First-principles data

Formula; Space group; System; Functional; Remark; Result; experimental value
PtAsS; P2_13; -; PET-MAD-S 1.6 (machine-learned potential); -; mean atomic volume 17.9 Å3/atom; -
La3Ag3Bi4; I-43d; -; MACE-MPA-0 (machine-learned potential); -; "v_L (polycrystal) 3.167 km s⁻¹; transverse acoustic velocity v_T in polycrystalline form 1.767 km s⁻¹; Debye temperature from elastic constants 192.2 K"; -
Nb2MoNi; Fm-3m; on the lattice of Nb2MoRu; hybrid DFT (HSE06); doubtful: the cells may be in different spin or electronic states, so their differences needn't come from the stated change; bulk modulus B 189 GPa; -
Ba2Y2O5; P21/c; on the lattice of Ba2Bi2O5; hybrid DFT (HSE06); doubtful: a control may not isolate what it is meant to, or may not be quite as described; "strong optical absorption onset E_onset at 10 μm⁻¹ 5.251 eV; power reflection coefficient at 589 nm 10.66 %; refractive index at 589 nm 1.970; refractive index at 193 nm 2.637; extinction coefficient at 193 nm 0.641"; -
C6H8O2; C2/c; at 8 GPa; rVV10; without LO-TO splitting; highest Γ-point phonon frequency 3203 1/cm; -
elemental fluorine; C2/m; -; r2SCAN+D3(BJ); -; "volumetric mass density 2.217 g/cc; cell angle beta (conventional cell) 117.5 deg"; F2 (solid): density = 1.9 g/cm³
In2GaAl2BAs6; P1; P1 order with 55% unlike pairs; PET-OMAD-S+D3(BJ) (machine-learned potential); -; mean atomic volume 22.0 Å3/atom; -
calcite-type nickelous carbonate; -; -1% uniaxial strain along [1-100]; SCAN; not the ground state; magnetization M 0.40 Bohr magnetons per atom; -